First-principles data

PBEsol predicts that a (010)-oriented surface of platinum nickel silicide PtNiSi₂ [Pmc2₁] (17.4-Å-thick slab) has a work function of 4.78 eV. PBEsol gives the Hg₃S₂Se(100) surface [I-4m2] (6.3-Å-thick slab) a surface energy σ of 0.25 J m⁻². PET-OMAD-S (machine-learned potential) predicts that ZrTiSi2 [Pmn21] (remark: without LO-TO splitting) has a highest Γ-point phonon frequency of 427 cm^-1. r2SCAN predicts that a La substitutional on Hf (LaHf) in hafnium tin sulfide HfSnS₄ [P2/m] ((100) biaxial strain ε = +1.5% ({0001} in hexagonal indices), substitution fraction 1/4) (remark: doubtful: it includes the strain energy of another functional's geometry) has a substitution energy of 1.16 eV. SevenNet-0 (machine-learned potential) predicts that the gallium aluminum nitride GaAl₄N₅ [C2/m] has a lowest Γ-point phonon frequency excluding acoustic modes (imaginary reported as negative) of 194.6 cm^-1. PBE+D4 gives a (001)-oriented surface of indium boride In₂B [Pnnm] (3.8-Å-thick slab) a density of electronic states g(E) within roughly 0.2 eV on either side of the Fermi level of 0.446 states/eV per atom. LDA (VWN) predicts that the rubidium sodium hydride RbNa₃H₄ [Pm-3m] (remark: doubtful: it includes the strain energy of another functional's geometry) has a ΔE_mix vs. Fm-3m NaH and Fm-3m RbH of 101.6 meV per atom. r²SCANh gives a N substitutional on O (NO) (next to 2 Zr) in lead zirconium titanium oxide Pb₂ZrTiO₆ [Pmm2] (dopant: N, 8.33%) a calculated largest gap near EF of 1.476 eV, a calculated HOMO-LUMO energy gap ΔEHL of 0.831 eV, a net μ_spin per cell of 1 μ_B and a maximum atom-resolved spin moment of 0.524 μ_B. PBE+D3(BJ) gives a P substitutional on S (PS) (next to 3 Ta) in TaWS₂Se₂ [P3m1] (1 out of 8) an a of 3.292 Å, a c lattice constant of 12.37 Å, a mean distance between the dopant and its 3 nearest neighbours of 2.436 Å and a change in average atomic volume of 0.026 %. r2SCAN gives a (11-20)-oriented surface of aluminum oxide Al₂O₃ [R-3] (9.6-Å-thick slab) a surface energy σ of 1.96 J m⁻². Experiment gives Al2O3 (phase not stated) a mean surface energy of 0.905 J/m² (polycrystal). PBE gives the barium strontium manganese oxide BaSr₃Mn₄O₁₂ [P-6m2] (remark: not the ground state; doubtful: the cell and its end members may not have kept one structure) a ΔE_mix vs. P63/mmc SrMnO₃ and P63/mmc BaMnO₃ of 10.78 meV per atom. EAM (force field) predicts that the intermetallic WCu₅(10-10) surface [P6₃22] (7.8-Å-thick slab) has a surface energy σ of 2.06 J m⁻². PET-OMat-S (machine-learned potential) predicts that a Sn substitutional on In (SnIn) in a sheet of indium telluride InTe (1 out of 18) has a substitution energy of 0.54 eV. MS2 gives B substituting for Si (next to 4 Ge) in Ge2Si3 [C2/m] (1 in 18) (remark: doubtful: it includes the strain energy of another functional's geometry) a substitution energy of 1.01 eV. PBEsol predicts that the hexagonal GaN(10-10) surface (13.9-Å-thick slab) (remark: doubtful: it includes the strain energy of another functional's geometry) has a surface energy σ of 1.72 J m⁻². rev-vdW-DF2 gives a 2D form of SiC [P-6m2] (2 monolayers) a calculated VBM–CBM gap of 1.98 eV. When bulk SiC (4H, P63mc) is measured, the band gap is 3.26 eV (300 K). LDA gives a Sb substitutional on Sn (SbSn) (site 3 of 3) in Ti₂Sn₃S₅Se₅ [P3m1] (dopant: Sb, 16.7%) a calculated HOMO-LUMO energy gap ΔEHL of 0.000 eV. HSE03 gives the Hg₂MgS₂Se(100) surface [I-4m2] (4.2-Å-thick slab) an electron affinity of 3.83 eV. vdW-DF-C09 predicts that a 2D form of bismuth vanadium carbide BiVC₂ [P3m1] (1 monolayer) (remark: doubtful) has a work function of 4.31 eV. PBE gives the (110) surface of AuIn4 [Ccce] (5.7 Å film) a surface energy σ of 0.41 J m⁻². LDA gives Si5Ge2C [P-42m] a polycrystalline shear wave velocity of 4.502 km s⁻¹ and a Debye temperature from elastic constants of 575.1 K. r2SCAN gives the molybdenum nitride MoN [P6₃/mmc] an E_f of -0.50 eV/atom. Experimentally, MoN (phase not stated) has a formation enthalpy of -0.363 eV/atom. PBE predicts that intermetallic AuAg [R-3m] has an average volume per atom of 17.8 Å³/atom. r2SCAN predicts that intermetallic LaGd₃Pt₄Bi₄ [P-43m] has a magnetization M of 1.75 μB per atom.